TM run on TiAl5 (Cmmm), neutral Al vacancy (site 1 of 3), 36-atom cell finished: near-Fermi-level density of states (DOS, window half-width ≈ 0.4 eV) = 0.576 states/eV per atom
HSEsol run on CsYbS2 (P63/mmc) finished: near-Fermi-level density of states (DOS, window half-width ≈ 0.4 eV) = 0.625 states/eV per atom